Simulation summary

Within PBEsol, SnSi$_{2}$O$_{6}$ (C2) (fixed TiSi$_{2}$O$_{6}$ cell) (remark: doubtful) is found to have a directional harmonic mean hole mass ⟨1/m$_{h}$*⟩⁻¹ of 3.039 m_e.
Within r2SCAN, ordered Zn$_{0.5}$Cd$_{0.5}$In$_{2}$Se$_{4}$ (C2) ([001] axis strained uniaxially by -1%) is found to have a directional harmonic mean hole mass ⟨1/m$_{h}$*⟩⁻¹ of 0.327 m_e, an E$_{strained}$ − E$_{unstrained}$ of 0.489 meV/atom and an applied uniaxial stress (σ > 0 for tension) of -0.497 GPa.
Within PBE, Sr$_{2}$GaNbO$_{6}$ (Fm-3m) (remark: doubtful) is found to have a directional harmonic mean hole mass ⟨1/m$_{h}$*⟩⁻¹ of 1.224 m_e.
Within r2SCAN, TiSiC$_{2}$ (P3m1) is found to have a directional harmonic mean hole mass ⟨1/m$_{h}$*⟩⁻¹ of 0.727 m_e.
Within r2SCAN, SnSi$_{2}$Ge$_{3}$ (Cc) ((001) in-plane biaxial strain of +1.5%) is found to have a directional harmonic mean hole mass ⟨1/m$_{h}$*⟩⁻¹ of 0.106 m_e, an E$_{strained}$ − E$_{unstrained}$ of 5.452 meV/atom and a mean in-plane stress (negative in compression) of 2.545 GPa.
MgSn5O6 (Cm) was studied in PBE+D3(BJ), where its directional harmonic mean hole mass ⟨1/m$_{h}$*⟩⁻¹ equals 0.875 m_e.
ZrSiC$_{2}$ (P3m1) was studied in PBE, where its directional harmonic mean hole mass ⟨1/m$_{h}$*⟩⁻¹ equals 0.632 m_e, its shear modulus (VRH average) equals 32.09 GPa, its polycrystalline Young's modulus (Hill) equals 90.18 GPa, its elastic stiffness coefficient c$_{11}$ equals 271.0 GPa and its elastic stiffness coefficient c$_{12}$ equals 90.09 GPa.
SrPbSnTiO$_{6}$ (I-4) ((100) in-plane biaxial strain of +1.5%) was studied in r2SCAN, where its directional harmonic mean hole mass ⟨1/m$_{h}$*⟩⁻¹ equals 1.169 m_e.